DFT results

compound; symmetry; theory; modulus of rigidity [GPa]; modulus of elasticity in tension [GPa]; measured
Ca2YbO3; P-3m1; r2SCAN meta-GGA; 86; 208; -
KSrNb2O6; P4/mmm; r2SCAN meta-GGA; 110; 278; -
NdScSi; I4/mmm; r²SCAN+rVV10; 50; 122; -
ZrSiTe; P4/nmm; r²SCAN+D4; 41; 95; -
wulfenite (PbMoO4); I41/a; r²SCAN+rVV10; 28; 75; shear modulus 25 GPa (wulfenite, single crystal, 298 K, isotropic average), Young's modulus 66 GPa
HfSnO4; P2/c; r2SCAN meta-GGA; 88; 230; -
GdZnAsO; P4/nmm; r2SCAN meta-GGA; 41; 105; -
K3NdSb2O6; P-3; r2SCAN meta-GGA; 25; 62; -